{"formula": "ordered ZnS0.6Te0.4", "sg": "C2, No. 5", "case": "+1.5% uniaxial strain parallel to [010]", "xc": "r2SCAN meta-GGA", "energy relative to the unstrained cell [meV/atom]": 0.861, "uniaxial stress, positive in tension [GPa]": 0.818}
{"formula": "F6 Ni1 Rh1", "sg": "R-3, No. 148", "case": "using the ZnRhF6 cell parameters", "xc": "WC", "density of states within about 0.2 eV of the Fermi level [states/eV per atom]": 0.737, "spin polarisation near the Fermi level [%]": -64.79, "largest spin moment on one atom [μB]": 1.699}
{"formula": "In4AlNSb4", "sg": "R3m", "xc": "r2SCAN meta-GGA", "formation energy [eV/atom]": 0.09}
{"formula": "Al1 As1 In1 P1", "sg": "R3m, No. 160", "case": "(0001) in-plane biaxial strain of +2%", "xc": "r2SCAN meta-GGA", "volume [Å³/atom]": 25.0}
{"formula": "Mo4 Nb3 Ru1", "sg": "P4/mmm, No. 123", "xc": "HSE06 hybrid DFT", "computed band gap [eV]": 0.00}
{"formula": "B2 RhAl", "sg": "Pm-3m, No. 221", "xc": "PET-OMAD-S (machine-learned potential)", "longitudinal speed of sound in a polycrystal [km/s]": 6.257, "transverse speed of sound in a polycrystal [km/s]": 3.469, "elastic Debye temperature [K]": 488.1}
{"formula": "CaAl3Ge", "sg": "Cm", "xc": "HSE06 hybrid DFT", "density of states within about 0.2 eV of the Fermi level [states/eV per atom]": 0.414}
{"formula": "Ti2 Zn1", "sg": "P6_3/mmc, No. 194", "xc": "DFT (PBEsol)", "computed band gap [eV]": 0.00}
{"formula": "Cs3Ag2Cl2Br3", "sg": "I4/mmm", "xc": "HSE06 hybrid DFT", "computed band gap [eV]": 3.57}
{"formula": "Mo1 N2 W1 Zr1", "sg": "Cc, No. 9", "xc": "DFT (PBEsol)", "computed band gap [eV]": 0.00}
{"formula": "VRu2Zn", "sg": "P4/mmm", "case": "at 8 GPa", "xc": "WC", "density of states within about 0.2 eV of the Fermi level [states/eV per atom]": 0.665, "mean Fermi velocity [10⁵ m/s]": 3.575}
{"formula": "Hg1 Pb1 Se2", "sg": "Pmc2_1, No. 26", "xc": "HLE17", "hole mass (harmonic mean over directions) [m_e]": 0.729}
{"formula": "Te1 Ti3", "sg": "Pm-3n, No. 223", "xc": "PET-OMAD-S (machine-learned potential)", "shear modulus (Hill average) [GPa]": 44.09, "Young's modulus (Hill average) [GPa]": 117.4, "elastic constant C11 [GPa]": 202.6, "elastic constant C12 [GPa]": 73.16, "elastic constant C44 [GPa]": 33.96, "Poisson's ratio (Hill average)": 0.332}
{"formula": "Cd1 F6 Rb1 Y1", "sg": "P312, No. 149", "xc": "r2SCAN+D3(BJ)-ATM", "electron effective mass [m_e]": 0.65}
{"formula": "AlTe", "sg": "R-3m", "xc": "r2SCAN+D3(BJ)", "volume [Å³/atom]": 31.3}
{"formula": "Al1 In1 N4 Sc2", "sg": "Pm, No. 6", "case": "+2% uniaxial strain parallel to [010]", "xc": "DFT (PBEsol)", "computed smallest direct gap [eV]": 1.936}
{"formula": "Al5 Nb1 Rh4", "sg": "P4/mmm, No. 123", "xc": "MACE-MPA-0 (machine-learned potential)", "remark": "without LO-TO splitting", "highest zone-center phonon [cm-1]": 362}
{"formula": "Y2O2Se", "sg": "P-3m1", "xc": "sX-LDA", "computed band gap [eV]": 2.77}
{"formula": "Ga1 I6 In2 Na1", "sg": "R-3, No. 148", "xc": "DFT (PBEsol)", "formation energy [eV/atom]": -0.71}
{"formula": "O6 Sr3 W1", "sg": "C2/m, No. 12", "xc": "DFT (PBEsol)", "bulk modulus [GPa]": 113}
{"formula": "HfPt5", "sg": "Cmmm", "xc": "AM05", "density of states within about 0.2 eV of the Fermi level [states/eV per atom]": 0.720}
{"formula": "ordered AlP0.25As0.75", "sg": "R3m, No. 160", "case": "under an applied pressure of 4 GPa", "xc": "PET-OMAD-S (machine-learned potential)", "volume [Å³/atom]": 21.2}
{"formula": "InAl4PAs4", "sg": "R3m", "xc": "HISS", "computed band gap [eV]": 1.73}
{"formula": "RbKBr2", "sg": "R-3m", "xc": "r2SCAN0+SOC", "computed band gap [eV]": 6.37}
{"formula": "GeCd2Zn3O6", "sg": "R3", "xc": "PET-OMat-S (machine-learned potential)", "bulk modulus [GPa]": 93}
{"formula": "MgMoTeO6", "sg": "P312", "case": "on the lattice of MgMnTeO6", "xc": "HSEsol", "computed smallest direct gap [eV]": 1.352}
{"formula": "Ge1 Sb1 Se3", "sg": "R-3, No. 148", "case": "using the SiSbSe3 cell parameters", "xc": "r2SCAN+D3(BJ)", "remark": "without LO-TO splitting", "highest zone-center phonon [cm-1]": 322}
{"formula": "Cu1 Ni1 Rh1", "sg": "P3m1, No. 156", "xc": "MACE-MPA-0 (machine-learned potential)", "elastic constant C44 [GPa]": 77.22, "Poisson's ratio (Hill average)": 0.305, "longitudinal speed of sound in a polycrystal [km/s]": 5.452, "transverse speed of sound in a polycrystal [km/s]": 2.889, "elastic Debye temperature [K]": 412.9}
{"formula": "YTi2N3", "sg": "P-3m1", "xc": "MACE-MPA-0 (machine-learned potential)", "shear modulus (Hill average) [GPa]": 145.5, "Young's modulus (Hill average) [GPa]": 362.2, "elastic constant C11 [GPa]": 413.0, "elastic constant C12 [GPa]": 127.0, "elastic constant C13 [GPa]": 153.9, "elastic constant C33 [GPa]": 435.4}
{"formula": "As1 Bi3 Hg2 Sn2", "sg": "C2, No. 5", "xc": "PET-OMAD-S (machine-learned potential)", "bulk modulus [GPa]": 26}
{"formula": "Co1 Mn3 Ni2", "sg": "P4/mmm, No. 123", "xc": "HSE06 hybrid DFT", "magnetic moment [μB/atom]": 2.37}
{"formula": "O1 Sn2 Ti6", "sg": "Fm-3m, No. 225", "xc": "DFT (PBEsol)", "formation energy [eV/atom]": -0.89}